Simulation summary

Ga2PN (P4/mmm), +1.2% biaxial strain in the (001) plane by PBEsol => density of states N(E) averaged over approximately EF ± 0.2 eV 0.452 states/eV per atom, avg. Fermi velocity vF 5.261 10⁵ m/s, E(ε) − E(0) 3.440 meV per atom, mean in-plane stress σ∥ (positive = tensile) 3.108 GPa
GeP (R3m, #160) by optB88-vdW => density of states N(E) averaged over approximately EF ± 0.2 eV 0.057 states/eV per atom